DFT results

* Bi2Te3 [No. 12]: DFT-HSE06 computed direct band gap 0.66 eV [lab value: Bi2Te3 (R-3m): smallest direct gap = 0.18 eV]